an interfacial Si dangling bond (C₃ back-bonds) at nitrided SiO₂ on polar 4H-SiC (0.7 Å into the 4H-SiC from interface 1, the Si face, (0001), of 4H-SiC against nitrided SiO2, total charge 0, reaction: Si-H + NH3 → Si-NH2 + H2) was studied in r2SCAN+rVV10 (remark: one path at one site in one model; an end point may not be fully relaxed; not checked against measurements), where its energy of the initial state relative to the neutral passivated site alone and NH3 in the gas equals 0.61 eV, its energy of the transition state relative to the neutral passivated site alone and NH3 in the gas equals 1.15 eV and its energy of the final state relative to the neutral passivated site alone and NH3 in the gas equals 0.96 eV.